Simulation summary

intermediate in the gas-phase formation of WH2(O)Cl2 and BH2Cl from WH(O)Cl3 and BH3 via ligand exchange, total spin 0, having both the existing and the new bonds; ωB97X-D3(BJ); B-Cl distance (bond that the reaction forms): 1.89 Å; B-Cl Mayer bond order (bond that the reaction forms): 0.86
intermediate in the gas-phase formation of MoH2(O)2 and BH2Cl from MoH(O)2Cl and BH3 via ligand exchange, singlet, whose only reacting bonds are the old Mo-Cl and the new Mo-H, off the path; ωB97X-D3(BJ); B-Cl distance (bond that the reaction forms): 4.65 Å; B-Cl Mayer bond order (bond that the reaction forms): 0.00
an intermediate of the gas-phase ligand exchange MoO2Cl2 + BBr3 → MoO2BrCl + BBr2Cl, singlet, with both the old and the new bonds; ωB97X-D3(BJ); B-Cl distance (bond that the reaction forms): 1.90 Å; B-Cl Mayer bond order (bond that the reaction forms): 0.86